## BaZr–Al<sub>2</sub>O<sub>3</sub> interface
r²SCAN with HSE06 band edges results
remark: a learned potential made the glass; doubtful
p-SBH: 5.12 eV

## Co<sub>3</sub>Ta–HfO<sub>2</sub> interface
r²SCAN with HSE06 band edges results
remark: a learned potential made the glass; doubtful
p-SBH: 3.84 eV

## Rh3Cu on amorphous ZrO2
r²SCAN with HSE06 band edges results
remark: a learned potential made the glass; doubtful
p-SBH: 3.33 eV

## Y<sub>0.8</sub>Sm<sub>0.2</sub>O<sub>1.5</sub>/GaN interface
r²SCAN with hybrid band edges results
remark: a learned potential made the glass; 4f levels left out
valence band offset (VBO, barrier for holes): 0.988 eV

## Fm-3m PbSe(100) covered by Pm-3m PrMg(100)
r²SCAN+rVV10 with HSE06 band edges results
remark: this method failed a lab check: a barrier's change between two metals on one substrate; 4f levels left out
p-SBH: 0.474 eV

## HfO<sub>1.71</sub>N<sub>0.19</sub>/GaN interface
r²SCAN with hybrid band edges results
remark: a learned potential made the glass
valence band offset (VBO, barrier for holes): 0.458 eV

## Bi<sub>3</sub>Ga–SiO<sub>2</sub> interface
r²SCAN with HSE06 band edges results
remark: a learned potential made the glass; doubtful
p-SBH: 5.11 eV

## Fm-3m VN(100) on Fm-3m PbS(100), fit 2
r²SCAN+rVV10 with HSE06 band edges results
remark: this method failed a lab check: a barrier's change between two metals on one substrate
p-SBH: 0.606 eV

## Fm-3m PbSe(100) covered by Im-3m Ta(100)
r²SCAN+rVV10 with HSE06 band edges results
remark: this method failed a lab check: a barrier's change between two metals on one substrate
p-SBH: 0.313 eV

## amorphous AlLaO3 on 4H-SiC
r²SCAN with hybrid band edges results
remark: a learned potential made the glass
valence band offset (VBO, barrier for holes): 2.22 eV

## Ni<sub>3</sub>Pt–ZrO<sub>2</sub> interface
r²SCAN with HSE06 band edges results
remark: a learned potential made the glass; doubtful
p-SBH: 3.35 eV

## Nd<sub>0.9</sub>Zr<sub>0.1</sub>O<sub>1.13</sub>N<sub>0.28</sub>/GaN interface
r²SCAN with hybrid band edges results
remark: a learned potential made the glass; 4f levels left out
valence band offset (VBO, barrier for holes): -0.464 eV